DFT results

HSE run on rhombohedral GdTlS₂ [R-3m], neutral copper interstitial (Cuᵢ), 28-atom cell finished: calculated widest gap near the Fermi level = 1.711 eV, calculated gap between filled and empty levels = 0.000 eV, net spin moment of the cell = 50 μB, largest spin moment on one atom = 6.903 μB
LDA run on monoclinic CsAuSe₂S [C2/c], (001)-oriented surface, 3.5 Å film finished: ionization potential = 4.93 eV
PET-OMat-S (machine-learned potential) run on NiAu4Cu5 [P4/mmm], (110) surface, 4.1 Å film finished: surface energy = 1.23 J/m²
GGA-PBEsol run on MnP-type vanadium monosulfide, (110)-oriented surface, 5.5 Å film finished: work function = 4.20 eV
HSE12s run on LaAuGaAl₂, (100)-oriented slab, about 9 Å thick ({100} on the underlying tetragonal axes), with Sn for the outermost Al finished: calculated band gap = 0.00 eV
HSE run on cubic Mg₃AgIn [Pm-3m] finished: density of states within about 0.4 eV of the Fermi level = 0.291 states/eV per atom
r²SCANh run on rhombohedral ordered AlP₀.₄As₀.₄Sb₀.₂ [R3m] finished: calculated widest gap near the Fermi level = 1.074 eV, calculated gap between filled and empty levels = 1.074 eV
r²SCAN run on stannite Cu2ZnGeSe4 [I-42m], V substituting for Cu, 1 in 8 finished: substitution energy = 0.42 eV
WC run on MgCdHf2Ti2O10 [Cm] (remark: doubtful: it includes the strain energy of another functional's geometry) finished: energy of mixing from MgHfTiO5 and CdHfTiO5 in the Cmc21 structure = 2.872 meV/atom
TASK run on monoclinic Cd₂HgS₃ [Cm], neutral missing mercury atom (V_Hg) (site 2 of 2), 36-atom cell finished: calculated widest gap near the Fermi level = 2.077 eV, calculated gap between filled and empty levels = 0.000 eV
GGA-PBEsol run on wolframite-type scandium tantalate [P2/c], niobium on the scandium site (Nb_Sc), 1 in 4 finished: calculated widest gap near the Fermi level = 3.293 eV, calculated gap between filled and empty levels = 0.000 eV
LDA run on monoclinic Cu₃Au₂Sn [C2] finished: energy of formation = -0.02 eV per atom
AM05 run on cubic HfPdZn₂ [F-43m], neutral missing zinc atom (V_Zn) (next to 4 Pd and 4 Zn), 32-atom cell, from the pure elements (remark: doubtful: it includes the strain energy of another functional's geometry) finished: defect formation energy = 2.93 eV
rev-vdW-DF2 run on In3GaAs4 [P3m1], (11-20) surface, 4.2 Å film finished: electron affinity = 3.74 eV
GGA-PBEsol run on hexagonal Nb₃GaC₂ [P6₃/mmc], scandium on the niobium site (Sc_Nb) (3-fold site), 1 in 24 finished: substitution energy = -0.32 eV
SevenNet-l3i5 (machine-learned potential) run on trigonal Ti₂NbAl₃ [P-3m1] finished: volume = 16.4 Å³ per atom